Computed values

We ran HSE06 on an O vacancy with 2 N in place of 2 O beside it near the interface of amorphous SiO2 on β-Ga2O3(-201) (1.0 Å into β-Ga<sub>2</sub>O<sub>3</sub> from interface 1) (remark: one site in one model; a metastable level; involves a charge at which two N have bonded as N2 or its anion; the defect moves or rebonds away from this site; includes a wider rearrangement of the stack; this method missed its lab check) and found that its transition level above valence band of β-Ga2O3 (+4/+3) is 2.33 eV and its transition level above valence band of β-Ga2O3 (+3/+2) is 2.32 eV.
When Bi solute at the bcc Mo Σ5 (001) twist grain boundary (solute coverage of one atom per 0.99 nm²) is calculated with RPBE (remark: only its sign in r2SCAN was checked against measurements), the Rice-Wang change in the work of separation per solute atom (negative if embrittling) (solute left where the cleavage finds it) is -2.31 eV.
When (001)-oriented polar orthorhombic Hf<sub>0.5</sub>Zr<sub>0.5</sub>O<sub>2</sub> (space group Pca2_1) between short-circuited (110)-oriented molybdenum electrodes (8 cation planes thick, ordered alloy, bcc Mo strained to fit the film, abrupt single-domain model, polarization counted from cubic fluorite, with V in place of all the outermost cations and 1/2 O added for each outermost cation at its top interface, polarized toward the top interface, planes counted from the interface that the polarization points away from) is calculated with r2SCAN+rVV10 (remark: not checked against measurements), the density of states at the Fermi level in cation plane 7 is 0.043 per eV per cation and the density of states at the Fermi level in cation plane 8 is 2.0 per eV per cation.
We ran HSE06 ΔSCF on r2SCAN+rVV10 geometries on an N atom (in a molecule with no bond to the surface; bonded to 2 C and Zr; one of 4 alike) of intact adsorbed Zr(NEtMe)4 on silanol-terminated SiO<sub>2</sub> (α-cristobalite, (101) face) with 4.9 single ≡Si–OH sites per nm² (surface coverage 0.61 nm⁻²) (remark: not checked against measurements; at best metastable, as a reacted form is lower) and found that its core-level N 1s binding-energy shift (relative to N bonded to 2 C and Zr in gaseous Zr(NEtMe)4) is 0.30 eV.
We ran r2SCAN+rVV10 on Ti_2 on clean Ge(100)-p(2×2) with buckled dimers (energetically lowest form found, including reactive binding to the surface) (remark: this method missed its lab check; it reacts with the surface, and a lower structure may well be missing) and found that its energy per atom relative to the bulk metal is -0.06 eV and its binding energy per atom against free atoms (positive if bound) is 4.93 eV.
We ran HSE06 on a nearest-neighbor Al<sub>Si</sub>–Pt<sub>Si</sub> pair in diamond cubic Si [Fd-3m] (M<sub>tot</sub> = 0 μ_B at q = +1, M<sub>tot</sub> = 1 μ_B at q = 0) (remark: such energies were too low in their lab check) and found that its vertical emission energy if radiative (electron capture at charge +1) is 0.66 eV, its vertical photoionization energy (electron release from charge 0) is 0.94 eV, its vertical emission energy if radiative (hole capture at charge 0) is 0.20 eV and its vertical photoionization energy (hole release from charge +1) is 0.48 eV.
When a Hf atom (bonded to 3 N, H and C, and to Ta of the surface) of intact adsorbed HfCp(NMe2)3 on Ta(110) (clean surface) (surface coverage 0.81 nm⁻²) is calculated with RPBE ΔSCF on r2SCAN+rVV10 geometries (remark: not checked against measurements; partly dissociated, with a bond stretched by over 18%; less sure for a transition metal in a compound), the core-level Hf 4f7/2 binding-energy shift (relative to Hf bonded to 3 N and 5 C in gaseous HfCp(NMe2)3, after adding the adsorbate-free surface's work function) is -0.49 eV.
We ran HSE06 on r2SCAN geometries on an In atom (bonded to 4 O; 2.95 Å from the defect) at interstitial H (charge -1; as H on metal; nearest metals In at 1.9 Å, In at 2.2 Å, Ga at 2.8 Å, Zn at 2.9 Å and In at 2.9 Å) in amorphous mixed oxide of indium, gallium and zinc in the atomic proportions 3:1:1 (remark: such values missed their lab check, which had only other elements; a learned potential made the glass; usually not the lowest form at this charge) and found that its quadrupole coupling C_Q of ¹¹⁵In is 217 MHz.
We ran transition-state theory on RPBE with r2SCAN+rVV10's prefactor on a single adatom of Pt at a step of type A (square microfacet) on Cu(111) (remark: the same calculation in r2SCAN+rVV10 missed its lab check on barriers; the adatom is metastable, as it's lower once it enters or rearranges the surface; only a scale, as the barrier is under 3 kT) and found that its rate per path of hopping on the terrace (25 °C) is 6.9e+10 s⁻¹, its rate per path of hopping on the terrace (100 °C) is 1.2e+11 s⁻¹, its rate per path of hopping on the terrace (250 °C) is 2.5e+11 s⁻¹ and its rate per path of hopping on the terrace (400 °C) is 3.6e+11 s⁻¹.
When clean amorphous Al<sub>2</sub>O<sub>3</sub> with adsorbed BCl<sub>3</sub> (coverage 0.90 per nm², reacted: split into BCl2 (on Al and O) and Cl (on Al), 1 B-Cl bond opened) is calculated with RPBE-D3//r2SCAN+rVV10 (remark: not checked against measurements; one small patch, and a learned potential made the glass; other products may be lower), the reactive adsorption energy from the gas (negative if exothermic) is -2.77 eV.
We ran LAK on r2SCAN geometries on a Zn atom (bonded to 4 O; 3.52 Å from the defect) at an O vacancy holding one H (charge -1; as H on metal; the missing O was bonded to 2 In and 1 Zn; nearest metals In at 1.7 Å, Zn at 1.8 Å, In at 2.6 Å, Zn at 2.8 Å and In at 3.0 Å) in amorphous In-Zn oxide (In:Zn = 1:5) (remark: such values missed their lab check; a learned potential made the glass; it may ionize in a larger cell; metals trap two of the electrons, and in HSE06 such forms are almost never as stable as charge +1) and found that its quadrupole coupling C_Q of ⁶⁷Zn is 25.6 MHz.
We ran HSE06 on P occupying a lattice site of Si with additional H near the interface between a film of SiO<sub>2</sub> and its Si(001) substrate (located in Si, interface 1 at a distance of 7.8 Å) (remark: one site in one model; shallow levels aren't counted; the passivant doesn't stay bonded at the defect) and found that its stable charge with the Fermi level at the VBM of Si is 2 e and its stable charge with the Fermi level at the CBM of Si is 0.00 e.
We ran RPBE//rev-vdW-DF2 on the reaction CH3CHCH* → CH3CCH* + H* on Ni/Si-terminated NiSi(010) (axes b < a < c) and found that its activation barrier from the adsorbed reactant is 0.72 eV.
We ran PBEsol on HSE06 geometries on a nearest-neighbor C<sub>O</sub>–Ge<sub>Zr</sub> pair in baddeleyite (ZrO<sub>2</sub>) (charge -1, spin 1/2, on the O site with 4 Zr at a mean 2.21 Å, about C1 symmetry, nucleus: O with 3 Zr at 2.04 to 2.15 Å, 2.71 Å from the atom with the most spin) (remark: this charge is never the stable one) and found that its isotropic ¹⁷O hyperfine coupling a is -7.30 MHz, its axial ¹⁷O hyperfine coupling b (A∥ = a + 2b) is -2.99 MHz, its quadrupole coupling eQVzz/h of ¹⁷O is -1.13 MHz and its net spin on the atom (in its Voronoi cell) is 0.020 electrons.
We ran DD-PBE0 on HSE06 geometries on Mg on Ge's site in alpha-quartz GeO2 [P3121] (charge +1, spin 3/2, about C2 symmetry, nucleus: Mg with 4 O at 1.90 to 1.97 Å, part of the defect, 1.97 Å from the atom with the most spin) (remark: a lower, rearranged state exists; the ground state is unsure) and found that its quadrupole coupling eQVzz/h of ²⁵Mg is 7.73 MHz and its net spin on the atom (in its Voronoi cell) is -0.015 electrons.
When a nearest-neighbor O<sub>N</sub>–Zn<sub>Al</sub> pair in wurtzite AlN [P6<sub>3</sub>mc] (charge +1, spin 1/2, about Cs symmetry, nucleus: N with 3 Al at 1.91 Å and 1 Zn at 2.13 Å, with the most spin) is calculated with r2SCAN on HSE06 geometries (remark: in a test radical the isotropic part was over 25% off the all-electron value), the isotropic ¹⁴N hyperfine coupling a is 24.0 MHz and the axial ¹⁴N hyperfine coupling b (A∥ = a + 2b) is 20.4 MHz.
We ran RPBE//rev-vdW-DF2 on the reaction CH4* → CH3* + H* on Ru/Si-terminated CsCl-type RuSi(110) precovered with 8.2 CH3 per nm² (0.97 nm² cell) (remark: the barrier may be too high, as the path starts above the reactants' lowest state; the surface itself rearranges; the layer rearranges into a higher form than its reference, and a lower one may exist) and found that its energy of the transition state relative to the gas-phase reactant is 2.74 eV and its energy of the transition state less that on the clean surface, both relative to the gas is 1.35 eV.
We ran r2SCAN+rVV10 on hafnium-doped wurtzite Zn<sub>0.67</sub>Mg<sub>0.33</sub>O (4.17% of the cation sites) with 4.17% compensating cation vacancies (zero stress, single Zn<sub>28</sub>Mg<sub>16</sub>Hf<sub>2</sub>O<sub>48</sub> SQS, lowest-energy unconstrained switching path found, 48 f.u. reversed) and found that its volume per cation site (at the transition state) is 22.88 Å³, its c/a ratio (at the transition state) is 1.361 and its theoretical band gap (at the transition state) is 2.29 eV.
When an In atom (neighbours O at 2.03, 2.07, 2.20 and 2.21 Å; H at 1.86 Å; nearest metal Ga at 3.10 Å; 1.86 Å from the defect) at interstitial H (charge -1; as H on metal; nearest metals In at 1.9 Å, In at 2.2 Å, In at 2.7 Å, In at 2.8 Å and Ga at 2.9 Å) in amorphous mixed oxide of indium, gallium and zinc in the atomic proportions 3:2:1 is calculated with r²SCAN (remark: such values missed their lab check, which had only other elements; a learned potential made the glass; usually not the lowest form at this charge; the sign means little, as η is near 1), the quadrupole coupling C_Q of ¹¹⁵In is 236 MHz and the field-gradient asymmetry η is 0.97.
We ran HSE06 ΔSCF on r2SCAN geometries on a nearest-neighbor In<sub>Ga</sub>–Li<sub>Ga</sub> pair in α-GaN (charge -2, atom: In with 4 N at 2.06 to 2.14 Å, part of the defect) (remark: such values missed their lab check, which had only other elements) and found that its core-level In 3d binding-energy shift (relative to In on Ga's site at charge 0) is -0.95 eV.
When an O atom (bonded to 4 In; 3.02 Å from the defect) at interstitial H (charge -1; as H on metal; nearest metals In at 1.9 Å, In at 2.8 Å, In at 2.8 Å, In at 3.1 Å and In at 3.5 Å) in In<sub>2</sub>O<sub>3</sub> (amorphous) is calculated with HSE06 on r2SCAN geometries (remark: such values missed their lab check; a learned potential made the glass; usually not the lowest form at this charge; the sign means little, as η is near 1), the quadrupole coupling C_Q of ¹⁷O is 2.09 MHz.
When the gas-phase protolysis MoCp2Cl2 + HI → MoCp2ClI + HCl is calculated with ωB97M-V//ωB97X-D3(BJ) (remark: spin-contaminated), the Eckart tunneling factor at the highest transition state (100 °C) is 1, the Eckart tunneling factor at the highest transition state (200 °C) is 1, the Eckart tunneling factor at the highest transition state (300 °C) is 1 and the Eckart tunneling factor at the highest transition state (400 °C) is 1.
We ran DD-RSH-CAM on Pd<sub>i</sub> in CaF<sub>2</sub> [Fm-3m] (remark: a lower state may be missing; less sure for a partly filled d or f shell; the carriers may be the host's own; a charge may not be stable; the host's gap may be too wide; this method missed its lab check) and found that its transition level above valence band (+4/+3) is 2.14 eV, its transition level below conduction band (+4/+3) is 11.20 eV, its transition level above valence band (+3/+2) is 3.04 eV and its transition level below conduction band (+3/+2) is 10.30 eV.
We ran dielectric-dependent range-separated hybrid r2SCAN on Sb on Se's site in free-standing monolayer 2H-WSe2 (remark: a charge is only barely stable; such values missed their lab check) and found that its transition level above valence band (+1/0) is 0.12 eV, its transition level below conduction band (+1/0) is 2.45 eV and its transition level relative to the vacuum level (+1/0) is -5.64 eV.